Computed values

formula; system; functional; remark; lower limit of log10(uptake rate on TiN(100) / uptake rate on SiO2) at 250 °C; lower limit of log10(uptake rate on TiN(100) / uptake rate on SiO2) at 400 °C; lower limit of log10(uptake rate on TiN(100) / uptake rate on SiO2) at 550 °C; upper bound on log10(r_TiN(100)/r_SiO2) at 250 °C; upper bound on log10(r_TiN(100)/r_SiO2) at 400 °C; upper bound on log10(r_TiN(100)/r_SiO2) at 550 °C
bare TiN(100) vs. a-SiO2, σ(OH) = 4.1 nm⁻²; "initial uptake of WF6 after the inhibitor butanethiol (100 Pa; a full layer wherever it stays), p_precursor = 10 Pa"; transition-state theory on optB88-vdW//r²SCAN+rVV10 (no better than guessing on published processes); "r2SCAN+rVV10 missed its lab check on sticking probabilities; first steps on ideal surfaces, not a film's selectivity; one patch of a glass that a learned potential made; the limits are for a further step that takes 1 s or no time; the slab has a lower form; this approach missed its lab check on selectivity; uptake on TiN(100) may be too high"; -13.1; -11.0; -11.1; -11.3; -8.7; -7.1